DFT results

According to DFT-r2SCAN, Ba6 N1 Zn2 [P21/c] has a states at the Fermi level of 0.40 per eV per atom.
At the DFT-r2SCAN level, Nb4ZnSnC2 [P-6m2] shows a states at the Fermi level of 0.52 per eV per atom.
At the DFT-r2SCAN level, Cu1 Pd1 Se2 [P-1] shows a states at the Fermi level of 0.44 per eV per atom.
At the DFT-r2SCAN level, Ti5TaNb6 [Cmmm] shows a states at the Fermi level of 1.31 per eV per atom.
At the DFT-r2SCAN level, Pd5 Pt1 Sr8 [I-4] shows a states at the Fermi level of 0.38 per eV per atom.
At the DFT-r2SCAN level, Ga1 P1 Zr2 [P21/m] shows a states at the Fermi level of 0.29 per eV per atom.
At the DFT-r2SCAN level, Co3 Pt5 [Cmmm] shows a states at the Fermi level of 0.62 per eV per atom.
According to DFT-r2SCAN, Ba4 Cu1 Pd2 [Cm] has a states at the Fermi level of 0.52 per eV per atom.
According to DFT-r2SCAN, Al2 Co1 Cu2 Hf2 Pd1 [P-4m2] has a states at the Fermi level of 0.33 per eV per atom.
According to DFT-r2SCAN, Cu4 La3 Y1 [P4/mmm] has a states at the Fermi level of 0.69 per eV per atom.
According to DFT-r2SCAN, La2Au3Ga2 [Cmcm] has a states at the Fermi level of 0.59 per eV per atom.
According to r2SCAN+rVV10, Cs2Ce2ScS6 [C2/m] has a states at the Fermi level of 0.94 per eV per atom.
According to r2SCAN+rVV10, Mn1 Pt1 Te4 [C2/m] has a states at the Fermi level of 0.32 per eV per atom.
At the DFT-r2SCAN level, Cu2 Mg1 Ti1 [Fm-3m] shows a states at the Fermi level of 0.50 per eV per atom.
According to DFT-r2SCAN, P4 Zr7 [C2/m] has a states at the Fermi level of 0.53 per eV per atom.
At the DFT-r2SCAN level, Bi1 Pt1 Se1 [P213] shows a states at the Fermi level of 0.47 per eV per atom.
At the DFT-r2SCAN level, Ca3AuAl3Si2 [P-62m] shows a states at the Fermi level of 0.13 per eV per atom.
According to DFT-r2SCAN, Ag5 Al1 Mg2 [Pbam] has a states at the Fermi level of 0.25 per eV per atom.
At the DFT-r2SCAN level, Ni2Pd6Pt [C2/m] shows a states at the Fermi level of 0.90 per eV per atom.
According to DFT-r2SCAN, Ag5 S1 Se2 [Imm2] has a states at the Fermi level of 0.49 per eV per atom.
At the DFT-r2SCAN level, BaPdGa3 [I4mm] shows a states at the Fermi level of 0.43 per eV per atom.
At the DFT-r2SCAN level, Al1 B2 Fe1 Mn1 [Amm2] shows a states at the Fermi level of 0.24 per eV per atom.
According to DFT-r2SCAN, Ca3 Ga2 Rh4 [C2/m] has a states at the Fermi level of 0.43 per eV per atom.
At the r2SCAN+rVV10 level, Ca1 Hf8 S16 [P-3m1] shows a states at the Fermi level of 0.34 per eV per atom.
According to DFT-r2SCAN, Ag7 Ca2 [Cmcm] has a states at the Fermi level of 0.34 per eV per atom.
At the r2SCAN+U level, Ba2YTi3O8 [P4/mmm] shows a states at the Fermi level of 0.23 per eV per atom.
At the r2SCAN+rVV10 level, La4 O1 Sb2 [P21/m] shows a states at the Fermi level of 0.59 per eV per atom.
According to DFT-r2SCAN, Cu4 Ga1 Pd7 [P-3m1] has a states at the Fermi level of 0.37 per eV per atom.
At the r2SCAN+rVV10 level, Bi3 Ce2 Pb3 [Pmmm] shows a states at the Fermi level of 0.73 per eV per atom.
At the DFT-r2SCAN level, Ga6 Rh1 Y2 [P-3m1] shows a states at the Fermi level of 0.62 per eV per atom.
According to DFT-r2SCAN, Ge2 Ni1 Sn3 Y3 [P-62m] has a states at the Fermi level of 0.55 per eV per atom.
At the DFT-r2SCAN level, Fe8 Sc1 Ti3 [R3m] shows a states at the Fermi level of 0.54 per eV per atom.